We ran DFT (PBEsol) on Cu4CdSrO6 [#25] and found that its lowest optical phonon at the zone centre (negative if imaginary) is 55.07 cm⁻¹.

We ran r2SCAN meta-GGA on CuLuO2 [#166] (+2% biaxial strain in the (10-10) plane, other dimensions held) and found that its lowest optical phonon at the zone centre (negative if imaginary) is 110.8 cm⁻¹.

We ran PET-OMat-S (machine-learned potential) on AlPtCuMg [#216] and found that its lowest optical phonon at the zone centre (negative if imaginary) is 99.42 cm⁻¹.

When HfCd6O8 [#225] is calculated with HSE06 hybrid DFT, the lowest optical phonon at the zone centre (negative if imaginary) is 53.27 cm⁻¹.

We ran HSE06 hybrid DFT on cadmium(II) oxide [#87] (+2.4% uniaxial strain along [100]) and found that its lowest optical phonon at the zone centre (negative if imaginary) is 44.68 cm⁻¹.

When ThCr2Si2-type Rh2SrAs2 (+1.2% uniaxial strain along [001]) is calculated with DFT (PBEsol), the lowest optical phonon at the zone centre (negative if imaginary) is 97.39 cm⁻¹.

When AlB2N3 [#36] (at 12 GPa) is calculated with DFT (PBEsol), the lowest optical phonon at the zone centre (negative if imaginary) is 199.0 cm⁻¹, the mean lattice thermal conductivity at 300 K is 136.3 W/(m K) and the mean lattice thermal conductivity at 300 K with a single isotope of each element is 142.8 W/(m K).

When epsilon-iron monosilicide [#198] is calculated with MACE-MPA-0 (machine-learned potential), the lowest optical phonon at the zone centre (negative if imaginary) is 181.1 cm⁻¹.

When Na2KP [#59] (+1.5% biaxial strain in the (001) plane, other dimensions held) is calculated with DFT (PBEsol), the lowest optical phonon at the zone centre (negative if imaginary) is 47.78 cm⁻¹.

When AlIn4AsSb4 [#160] is calculated with DFT (PBEsol), the lowest optical phonon at the zone centre (negative if imaginary) is 25.69 cm⁻¹.

When Sc2LaAl9 [R-3m] is calculated with PET-OMat-S (machine-learned potential), the lowest optical phonon at the zone centre (negative if imaginary) is 99.52 cm⁻¹.

We ran r2SCAN meta-GGA on CsLi2AsBr6 [R-3] and found that its lowest optical phonon at the zone centre (negative if imaginary) is 32.23 cm⁻¹, its mean electronic relative permittivity is 3.257, its long-wavelength refractive index (mean over directions) is 1.805 and its birefringence (extraordinary less ordinary index) is -0.216.

We ran DFT (PBEsol) on AgNi3Al4 [Cmmm] and found that its lowest optical phonon at the zone centre (negative if imaginary) is 91.19 cm⁻¹, its electron-phonon coupling constant λ is 0.311 and its electrons' mean free path at 300 K is 12.55 nm.

We ran DFT (PBEsol) on WLaBaKO6 [#216] and found that its lowest optical phonon at the zone centre (negative if imaginary) is -118.1 cm⁻¹.

We ran DFT (PBEsol) on Hf2ScN3 [#164] and found that its lowest optical phonon at the zone centre (negative if imaginary) is 109.7 cm⁻¹, its resistivity from phonons at 300 K (in the basal plane) is 11.50 μΩ cm, its resistivity from phonons at 300 K (along c) is 13.24 μΩ cm, its electron-phonon coupling constant λ is 0.521 and its electrons' mean free path at 300 K is 8.098 nm.

We ran DFT (PBEsol) on disilicon dinitride oxide [#36] (-0.8% biaxial strain in the (100) plane) and found that its lowest optical phonon at the zone centre (negative if imaginary) is 188.8 cm⁻¹, its mean lattice thermal conductivity at 300 K is 79.00 W/(m K) and its mean lattice thermal conductivity at 300 K with a single isotope of each element is 80.16 W/(m K).